crystal	space group	system	theory	remark	result
tetragonal (P42/nmc) Hf0.5Zr0.5O2 with Sr on 3.12% of the cation sites and compensating vacancies on 1.56% of the O sites	-	clamped to the polar phase's (111) plane at -3% biaxial strain, in its own lowest orientation, one quasi-random Zr16Hf15SrO63 cell	r2SCAN+rVV10	the tetragonal cell is distorted, and is tetragonal only on average	volume per cation site 34.07 Å³; mean in-plane stress (positive if tensile) -1.7 GPa
porous organosilicate glass (SiCOH) with two methyl groups to three Si (modelled as Si27C18O45H54)	-	reaction Si-O + HCl → Si-Cl + H-O of one molecule with one Si-O bond, at one 1.63 Å bond picked for a low product, with the attacked Si bonded to 3 O and 1 C, and the leaving O to 2 Si at an angle of 151° to the bond	PBE0-D3(BJ) on r2SCAN+rVV10 geometries	barely checked against measurements; the glass is a bond-switching model; probably about 0.2 eV too low, to judge by coupled cluster on molecules	transition-state energy (relative to the free gas and the empty glass) 0.93 eV; activation barrier (from the molecule's lowest state beside the bond) 1.29 eV
appearance of F⁺ from gaseous C2HF5 under electron impact (co-products: CF3CHF + 2 e⁻)	-	parent molecule: pentafluoroethane	PBE0-D3(BJ)//ωB97X-D3(BJ)	-	thermochemical threshold energy at 0 K 22.31 eV
one boron atom incorporated on the titanium sublattice of C54-type TiSi2 at 1.0 Å below the silicon-terminated (111) face	-	indexed with a < b < c, B off-site after relaxation	rev-vdW-DF2	the clean surface is partly reconstructed; a host atom moved far off its site	height of B above the clean surface's top atoms -1.38 Å; displacement of B from the lattice site 0.99 Å; distance from B to the nearest Si 2.10 Å; distance from B to the nearest Ti 2.24 Å; Bader charge of B -1.44 e; largest displacement of a host atom 1.48 Å
bare Si(001)-2×1 surface	-	reaction AsH3(g) → AsH2* + H* (dissociative adsorption) at the two atoms of one dimer (bare Si and bare Si), 2.36 nm² supercell	r2SCAN+rVV10	not checked against measurements	adsorption energy before reaction (negative if bound) -1.01 eV; reaction energy (from the separated reactants to the product) -2.53 eV
reaction TaCp(CO)3* → TaCp(CO)2* + CO* on Si-terminated TaSi2(10-12)	-	-	RPBE//rev-vdW-DF2	the surface itself rearranges; the barrier may be far too high, as the path may not begin at the reactant's lowest pose; an earlier saddle may be higher	activation barrier from the adsorbed reactant 0.50 eV
the reaction cyclo[C(CH2CH3)(Si)CHCHCHCH]* → (EtCp)* + Si* on Ni/Si-terminated NiSi(111)	-	-	r2SCAN+rVV10//rev-vdW-DF2	the same calculation in rev-vdW-DF2 missed its lab check	activation barrier from the adsorbed reactant 0.40 eV
Ni2Al3	P-3m1	substitutional cobalt on the aluminum site, Wyckoff position 1a of Al	RPBE	-	local magnetic moment of the Co defect atom along the cell's 1.82 μB